{"compound": "Ga2Mg2Pt3", "space_group": "R-3m", "method": "DFT (r2SCAN)", "Bader volume averaged over Mg sites [Å³]": 6.1, "Bader volume averaged over Pt sites [Å³]": 25.5, "Bader volume averaged over Ga sites [Å³]": 13.0}
{"compound": "C15H10N4O2", "space_group": "P-1", "method": "r2SCAN+rVV10", "Bader volume averaged over C sites [Å³]": 9.6, "Bader volume averaged over H sites [Å³]": 6.2, "Bader volume averaged over O sites [Å³]": 19.0, "Bader volume averaged over N sites [Å³]": 12.6}
{"compound": "Cu2PtZn8", "space_group": "Imm2", "method": "DFT (r2SCAN)", "Bader volume averaged over Pt sites [Å³]": 20.9, "Bader volume averaged over Cu sites [Å³]": 14.0, "Bader volume averaged over Zn sites [Å³]": 13.0}
{"compound": "Zr3PdAl3Si2", "space_group": "P-62m", "method": "DFT (r2SCAN)", "Bader volume averaged over Zr sites [Å³]": 15.0, "Bader volume averaged over Pd sites [Å³]": 28.1, "Bader volume averaged over Al sites [Å³]": 9.4, "Bader volume averaged over Si sites [Å³]": 25.7}
{"compound": "AsCo6Mn5", "space_group": "Immm", "method": "DFT (r2SCAN)", "Bader volume averaged over Mn sites [Å³]": 10.4, "Bader volume averaged over Co sites [Å³]": 12.0, "Bader volume averaged over As sites [Å³]": 14.6}
{"compound": "SSb2Te3Y6", "space_group": "C2/m", "method": "r2SCAN+rVV10", "Bader volume averaged over Y sites [Å³]": 16.9, "Bader volume averaged over Sb sites [Å³]": 40.5, "Bader volume averaged over Te sites [Å³]": 40.9, "Bader volume averaged over S sites [Å³]": 29.4}
{"compound": "Co2Ga3", "space_group": "P-3m1", "method": "DFT (r2SCAN)", "Bader volume averaged over Co sites [Å³]": 12.6, "Bader volume averaged over Ga sites [Å³]": 14.0}
{"compound": "Au10SrZn2", "space_group": "Fmmm", "method": "DFT (r2SCAN)", "Bader volume averaged over Sr sites [Å³]": 17.9, "Bader volume averaged over Au sites [Å³]": 20.3, "Bader volume averaged over Zn sites [Å³]": 11.3}